DFT results

Calculations on a Si atom (in H2ISi; bonded to 2 H and I, and to Si of the surface) of reacted SiH2I2 (split into H2ISi (on Si) and I (on Si)) on clean Si(100)-p(2×2) with buckled dimers (adsorbed at an areal density of 0.85/nm²) with r²SCAN ΔSCF on r²SCAN+rVV10 geometries (remark: its lab check passed, but had no case like this; other products may be lower) yield a Si 2p3/2 CLS in the initial-state approximation, relative to the substrate peak of 1.20 eV.
Calculations on a Si atom (bonded to 2 N and 2 C) of intact adsorbed SiMe2(NMe2)2 on bare, unpassivated (001) surface of the C54 polymorph of TiSi2 (adsorbed at an areal density of 0.64/nm²) with r²SCAN ΔSCF on r²SCAN+rVV10 geometries (remark: its lab check passed, but had no case like this; the thin slab distorts; the surface is metastable, as it has a lower form) yield a Si 2p3/2 CLS in the initial-state approximation, relative to the substrate peak of 1.33 eV.
Calculations on a Si atom (bonded to F and 3 C) of intact adsorbed SiMe3F on bare NiAl(110) (coverage 1.08 per nm²) with r²SCAN ΔSCF on r²SCAN+rVV10 geometries (remark: not checked against measurements) yield an initial-state part of the Si 2p3/2 shift (relative to Si bonded to F and 3 C in gaseous SiMe3F, after adding the adsorbate-free surface's work function) of 1.58 eV.
Calculations on a Si atom (bonded to 2 N and 2 C) of intact adsorbed SiMe2(NMe2)2 on 0.25 ML O(fcc)/Ir(111)-(2×2) (adsorbed at an areal density of 0.98/nm²) with r²SCAN ΔSCF on r²SCAN+rVV10 geometries (remark: not checked against measurements) yield an initial-state part of the Si 2p3/2 shift (relative to Si bonded to 2 N and 2 C in gaseous SiMe2(NMe2)2, after adding the adsorbate-free surface's work function) of 2.37 eV.